Crystal & Symmetry & System & Method & Remark & Surface energy σ [J m-2] \\
\hline
Hf-Pd-Al compound HfPd₄Al₃ & R3̄m, no. 166 & (112̄0) surface, 4.4 Å film & PBEsol & - & 1.48 \\
Mn₄NiAuN₂ (manganese nickel gold nitride) & P6̄m2, no. 187 & (112̄0) surface, 4.2 Å film & HSEsol & doubtful: it includes the strain energy of another functional's geometry & 1.52 \\
Sr₂OsH₆ (strontium osmium hydride) & Fm3̄m, no. 225 & (110) surface, 8.0 Å film & HSE06 & - & 0.77 \\
Ru-Ni compound RuNi & P3m1, no. 156 & (112̄0) surface, 7.9 Å film & r2SCAN+rVV10 & - & 3.29 \\
ScTlGeCl₆ & P312, no. 149 & (112̄0) surface, 13.4 Å film & HSE06 & - & 0.10 \\
MgHf2Pt4Zn & R-3m & (10-10) surface, 5.2 Å film & r2SCAN & - & 1.39 \\
Co3Ni2Ag & P-6m2 & (11-20) surface, 7.6 Å film & BEEF-vdW & doubtful: it includes the strain energy of another functional's geometry & 1.67 \\
Hf-Pd-Zn compound HfPd₄Zn₅ & P4/mmm, no. 123 & (101) surface, 12.1 Å film & PET-MAD-S 1.6 (machine-learned potential) & - & 1.65 \\
HfNiSi (hafnium nickel silicide) & R3̄m, no. 166 & (101̄1) surface, 10.5 Å film & r2SCAN & - & 2.09 \\
Ca-Ag compound Ca₂Ag & I4/mmm, no. 139 & (100) surface, 5.5 Å film & HISS & doubtful: it includes the strain energy of another functional's geometry & 0.68 \\
hexagonal K₃Bi & P6₃/mmc, no. 194 & (0001) surface, 10.9 Å film & PBEsol & - & 0.19 \\
InGaNAs & Cm & (010) surface, 5.5 Å film & PBEsol & - & 0.49 \\
Ca-Mg-Cu compound CaMg₂Cu₄ & I4/mmm, no. 139 & (100) surface, 16.4 Å film & SG4 & doubtful: it includes the strain energy of another functional's geometry & 1.29 \\
SrPt2InSb & P21/m & (010) surface, 9.0 Å film & r2SCAN & - & 0.80 \\
CaPt₃Si (calcium platinum silicide) & I4mm, no. 107 & (100) surface, 6.0 Å film & N12 & doubtful: it includes the strain energy of another functional's geometry & 1.40 \\
Ni-Au compound NiAu₄ & I4/m, no. 87 & (110) surface, 8.9 Å film & PBEsol & - & 1.40 \\
Y-Pd-Al compound Y₃PdAl₅ & P6̄2m, no. 189 & (101̄0) surface, 6.0 Å film & PBEsol & - & 1.58 \\
FeAsSe & P2₁/c, no. 14 & (010) surface, 5.8 Å film & LDA & doubtful: it includes the strain energy of another functional's geometry & 1.41 \\
full-Heusler TiNi₂Sn & - & (110) surface, 4.3 Å film & N12 & doubtful: it includes the strain energy of another functional's geometry & 1.72 \\
Hf₂CuGe (hafnium copper germanide) & P2₁/m, no. 11 & (010) surface, 3.7 Å film & r2SCAN+D3(BJ)-ATM & - & 2.27 \\
Li₃OsO₄ (lithium osmium oxide) & C2/m, no. 12 & (010) surface, 5.8 Å film & PBEsol & not the ground state; doubtful: the cell isn't fully relaxed & 1.22 \\
Ca₄YSe₅ (calcium yttrium selenide) & I4/mmm, no. 139 & (110) surface, 11.6 Å film & HSE06 & doubtful: it includes the strain energy of another functional's geometry & 0.42 \\
Fe-Pd-Au compound FePd₆Au₅ & Cmmm, no. 65 & (010) surface, 11.9 Å film & EAM (force field) & - & 1.35 \\
Ta-Nb-W-Ru compound TaNbWRu & F4̄3m, no. 216 & (110) surface, 4.5 Å film & PET-MAD-S 1.6 (machine-learned potential) & - & 2.79 \\